DFT results

transition-state theory on rev-vdW-DF2//r2SCAN+rVV10 (no better than guessing on published processes) predicts that the initial uptake of tetrakis(dimethylamido)hafnium after the inhibitor trimethoxy(propyl)silane (100 Pa; a layer with a one-molecule gap in each cell wherever it stays) on bare W(110) versus amorphous Ta2O5 with 4.7 OH per nm² (precursor at 10 Pa) (remark: this method missed its lab check on sticking probabilities; first steps on ideal surfaces, not a film's selectivity; one patch of a glass that a learned potential made; the slab has a lower form; this approach missed its lab check on selectivity; uptake on Ta2O5 may be too high) has a decadic logarithm of the uptake rate ratio r(W(110))/r(Ta2O5) at 150 °C of 0.0.